Calculations on a pair made of a carbon-for-oxygen substitution and a silicon-for-zirconium substitution (C_O–Si_Zr) in monoclinic zirconium(IV) oxide (P2_1/c) (charge +1, spin 1/2, on the O site with 4 Zr at a mean 2.21 Å, about C1 symmetry, nucleus: O with 3 Zr at 2.07 to 2.14 Å, 2.74 Å from the atom with the most spin) with hybrid DFT (HSE06) (remark: this charge is never the stable one) yield an oxygen-17 hyperfine interaction tensor eigenvalue closest to zero of -10.6 MHz, an intermediate-magnitude principal value of the ¹⁷O hyperfine tensor of -10.8 MHz, a principal component of A(¹⁷O) with the largest absolute value of -20.9 MHz and a core contribution to the ¹⁷O Fermi contact term of 2.38 MHz.